Calculated properties

Q: What does r²SCAN+rVV10 give for rhombohedral La₂SbS in R3̄m?
A: The imaginary part of the interband dielectric function at 0.5 eV is 23, the imaginary part of the interband dielectric function at 0.75 eV is 9.3, the imaginary part of the interband dielectric function at 1 eV is 4.1, the imaginary part of the interband dielectric function at 1.25 eV is 2.3, the imaginary part of the interband dielectric function at 1.5 eV is 3.2 and the imaginary part of the interband dielectric function at 2 eV is 5.1.

Q: What does r2SCAN give for cubic Sr₂PdPt in Fm3̄m?
A: The imaginary part of the interband dielectric function at 0.5 eV is 37, the imaginary part of the interband dielectric function at 0.75 eV is 38, the imaginary part of the interband dielectric function at 1 eV is 36, the imaginary part of the interband dielectric function at 1.25 eV is 32, the imaginary part of the interband dielectric function at 1.5 eV is 32 and the imaginary part of the interband dielectric function at 2 eV is 16.